compound  space group  case  method  remark  log10 of the vacancies per host atom needed to trap half of the F (100 °C)  log10 of the vacancies per host atom needed to trap half of the F (400 °C)  log10 of the vacancies per host atom needed to trap half of the F (800 °C)
WC (tungsten carbide)  P6̄m2  F at a vacancy trap on the C sublattice  RPBE on rescaled r²SCAN geometries  not checked against measurements  -58.7  -32.9  -21.0
Pd (palladium)  Fm3̄m  vacancy-trapped fluorine  PBEsol on rescaled r²SCAN geometries  not checked against measurements; run without spin, though r2SCAN would give the crystal moments  -39.4  -22.8  -15.1
N3 Nb4  I4/mmm  F at a vacancy trap on the Nb sublattice, most stable of the nonequivalent Nb vacancy sites  r2SCAN  not checked against measurements; the lowest interstitial has a host atom off its site, which may take a high barrier to reach  -28.2  -15.6  -9.8
NbN (niobium nitride)  P6̄m2  F at a vacancy trap on the N sublattice  r2SCAN  not checked against measurements  -53.0  -29.7  -19.0